Calculations on a C atom (in a molecule with no bond to the surface; bonded to 3 H and C) of intact adsorbed EtCOOH on (0001) face of beta-Si3N4 bearing 6.0 NH2 and 6.0 NH species per square nanometre (areal coverage of 0.67 per square nanometer) with r²SCAN+rVV10 yield a C–H bond length of 1.09 Å, an interatomic distance between bonded C atoms of 1.52 Å and a vertical distance above the highest heavy atom of the adsorbate-free surface of 2.8 Å.
Calculations on Si-O bond breaking by H3PO4(aq) in SiO2 modeled as a SiF3-OSi(OH)3 cluster (4 additional explicit water molecules, 1 M etchant, associative mechanism) with r²SCAN-D4/SMD//B3LYP-D4 (remark: this method missed its lab check) yield a ΔG of the reactant complex vs. separated reactants (25 °C) of 5.3 kJ mol⁻¹, a ΔG_TS1 relative to the sum of the isolated reactants (Si–O bond making, T = 25 °C) of 15.5 kJ mol⁻¹, a free energy of intermediate 1 (adduct) at 25 °C with respect to the separated reactants of -2.1 kJ mol⁻¹, a ΔG of TS2 vs. separated reactants (Si–O formation, 25 °C) of 25.0 kJ mol⁻¹, a ΔG(IM2) relative to isolated reactants (adduct, T = 25 °C) of 14.3 kJ mol⁻¹ and a G(TS3, H transfer) − G(isolated reactants) at 25 °C of 19.0 kJ mol⁻¹.
Calculations on the surface reaction AlH(CH3)2(ads) → Al(CH3)2(ads) + H(ads) on Al/Sc-terminated Al3Sc(111) initially covered with 8.6 Cl adatoms per nm² (surface cell area 1.16 nm²) with RPBE//rev-vdW-DF2 (remark: the saddle has no imaginary mode on a rigid slab; the layer rearranges into a higher form than its reference, and a lower one may exist; any barrier to entering the layer is left out; the top lies below the separated reactants or products) yield a transition-state energy relative to the gas-phase reactant of -0.23 eV.
With r²SCAN+rVV10, we obtain for the short-circuited Ru(0001)/Pca2_1-HfO2(111)/Ru(0001) heterostructure (6 cation planes thick, hcp Ru strained to fit the film, abrupt single-domain model, polarization counted from cubic fluorite, with 1/2 O removed and 1/2 N added for each outermost cation at its top interface, polarized away from the top interface) (remark: not checked against measurements) an out-of-plane internal field E_int in the film (positive if parallel to the polarization) of 2.2 MV/cm.
Calculations on Si substituting for B paired with a B vacancy in cubic BAs [No. 216] (most stable configuration of each charge state) with HSE06 (remark: the spin is unsure; not checked against measurements) yield a relaxation volume ΔV_rel of the 0 charge state of 11.2 Å3, a min. slope of formation energy vs. (001) biaxial tensile strain across orientational variants of the defect, charge 0 of -195 meV/%, a max. slope of formation energy vs. (001) biaxial tensile strain across orientational variants of the defect, charge 0 of -74 meV/%, a rate of change of the formation energy with uniaxial-stress tensile strain along [110], q = 0, lowest value over orientations of -112 meV/% and a dE_f/dε for uniaxial stress ∥ [110] (ε > 0 in tension, q = 0, max. over orientations) of -35 meV/%.
Calculations on atomic hydrogen occupying a subsurface interstice of silicon/titanium-terminated Ti5Si3(0001) (2.1 H atoms/nm², lowest-energy site 2.15–4.3 Å below the surface) with rev-vdW-DF2 yield a maximum host-atom displacement of 0.02 Å and an energy cost of distorting the host lattice of 0.00 eV.
Calculations on Ca substituting for Ga paired with Cl substituting for O in β-Ga2O3 (charge +2, spin 1, on the Ga site with 4 O at a mean 1.84 Å and the O site with 3 Ga at a mean 1.91 Å, about C1 symmetry, nucleus: Ca with 6 O at 2.11 to 2.58 Å and 1 Cl at 2.60 Å, part of the defect, 2.18 Å from the atom with the most spin) with PBEsol on HSE06 geometries (remark: the isotropic part lacks core polarization) yield an A_iso(⁴³Ca) of -2.57 MHz and an anisotropic ⁴³Ca hyperfine constant b (A∥ = a + 2b) of -1.78 MHz.
With RPBE, we obtain for Pt substituting for Ta in rock-salt TaC [No. 225] (remark: not checked against measurements) a relaxation volume ΔV_rel of 1.3 Å3, a formation energy sensitivity to equibiaxial tensile strain in the (001) plane, ∂E_form/∂ε of -42 meV/% and a strain coefficient of the formation energy for uniaxial stress along [100], tension positive of -18 meV/%.
With PBEsol on HSE06 geometries, we obtain for an O vacancy with added 2 F (charge 0; 0.7 Å into the amorphous Al2O3 from the interface at the Ga face (0001) of GaN; nearest its centre are F at 0.9 Å, F at 1.4 Å and Ga at 1.8 Å) in a stack of Al2O3/GaN(0001) (remark: atoms' shifts narrowly missed their lab check; one small model of the interface; the glass has partly ordered) an initial-state O 1s BE with the defect minus that without it, for one atom 2.9 Å from the defect center of -0.48 eV, an initial-state N 1s BE with the defect minus that without it, for one atom 2.9 Å from the defect center of -0.02 eV, an initial-state O 1s BE with the defect minus that without it, for one atom 3.0 Å from the defect center of 0.03 eV, an initial-state Ga 2p BE with the defect minus that without it, for one atom 3.1 Å from the defect center of -0.09 eV, an initial-state Al 2p BE with the defect minus that without it, for one atom 3.1 Å from the defect center of -0.17 eV and an initial-state N 1s BE with the defect minus that without it, for one atom 3.2 Å from the defect center of 0.02 eV.
Calculations on a surface Al atom (bonded to 4 N; level with the adsorbate-free surface's top heavy atom) beside reacted F2 (split into 2 × F (on Al)) on pristine AlN (10-10) facet (areal coverage of 1.08 per square nanometer) with r²SCAN ΔSCF on r²SCAN+rVV10 geometries (remark: its lab check passed, but had no case like this; other products may be lower) yield a XPS chemical shift of Al 2p3/2 from the substrate component of 0.30 eV, an initial-state component of the Al 2p3/2 binding energy shift with respect to the substrate line of 0.07 eV and a final-state term of ΔEB(Al 2p3/2) relative to the substrate peak of 0.23 eV.
Calculations on Ba on In's site in wurtzite InN [P63mc] (with the pure elements as reservoirs) with rev-vdW-DF2 with HSE06 band edges (remark: an unsure finite-size correction; not converged with the cell's size; not checked against measurements) yield a ΔHf (EF = E_VBM + Eg/2) of 1.11 eV and a most stable charge state with the Fermi level at midgap of 0.00 e.
Calculations on the recoil ejection of HfF from the surface of initially bare amorphous HfO2, with O replaced by 2 F at 7.5 per nm² (collective outward-normal kick to HfF, 1 Hf-O and 5 Hf-F surface bonds, Hf 2.21 Å below the highest atom, 1.19 nm² cell, 0 K) with HSE06 on r²SCAN geometries (remark: not checked against measurements; a learned potential made the glass) yield an unrelaxed removal energy of neutral HfF (all atoms fixed) of 22.39 eV.
With HSE06, we obtain for Mg substituting for Hf paired with Si substituting for Hf in hafnium zirconium oxide (HfZrO4) [No. 7] (polar orthorhombic phase, Hf and Zr in alternate (001) planes, charge -1, spin 1/2, about C1 symmetry, nucleus: Zr with 7 O at 2.10 to 2.22 Å, 2.15 Å from the atom with the most spin) (remark: this charge is never the stable one; the sign means little, as η is near 1) an e²qQ/h (⁹¹Zr) of -18.9 MHz and an electric field gradient asymmetry parameter of 0.92.
Calculations on CHCHCHCHC* dissociating to CCHCHCHC* + H* on Al/Cu-terminated θ-CuAl2(101) with harmonic transition-state theory on optB88-vdW//rev-vdW-DF2 (remark: the same calculation in rev-vdW-DF2 missed its lab check on barriers; the surface itself rearranges) yield a log10 of the forward rate constant in s⁻¹ at 200 °C of 0.7, a log10 of the forward rate constant in s⁻¹ at 300 °C of 2.9, a log10 of the forward rate constant in s⁻¹ at 400 °C of 4.4 and a log10 of the reverse rate constant in s⁻¹ at 300 °C, per site at unit coverages of 5.6.
With B3LYP-D4/C-PCM, we obtain for the third transition state in the aqueous cleavage of the Hf-O bond of Hf(OH)3-OHf(OH)3 (a cluster model of HfO2) by HO2⁻ (keeping its O-O bond) (3 further explicit waters, etchant at 1 mol/L, a path on which the metal first binds the new group; at this point: H transfer) a Hf-O bond distance (bond to the leaving group) of 2.213 Å and a magnitude of the imaginary vibrational frequency of 348 cm-1.
With r2SCAN, we obtain for an O self-interstitial in A-La2O3 (q = 0 e, O site (CN = 6), 1̄ (Ci) site symmetry, approximately C2h) an O-O bond distance at the defect site of 1.454 Å and a total spin magnetic moment of 0 μB.